ordered PdTe₀.₇₅Se₁.₂₅ in P3m1, trigonal; PBEsol; formation energy: -0.35 eV/atom
Mg₄AlGa₃As₄O₄ in P1, triclinic; r2SCAN; formation energy: -1.46 eV/atom
InGaSbAs in Cc, monoclinic; r2SCAN; formation energy: -0.31 eV/atom
calcium niobium phosphide CaNbP₂ in R3̄m, rhombohedral; HSE06 (remark: doubtful: it includes the strain energy of another functional's geometry); formation energy: -1.02 eV/atom